First-principles data

Q: What does r2SCAN+rVV10 give for the band of the C-C stretch of CH bonded to two C (mixed with the bend of CH bonded to two C; skeletal bend at Si bonded to C and three O; the 3rd highest in wavenumber of 4 such; one mode per cell) at the reacting site after the step O-H* + SiPh(OMe)3 → O-SiPh(OMe)2* + MeOH on amorphous SiO2 with 4.1 OH/nm² (1.5 nm² surface cell) (remark: not checked against measurements; one small patch, and a learned potential made the glass; the product may have lower forms)?
A: The IIR per cell (E ⊥ surface) is 0.0 km/mol.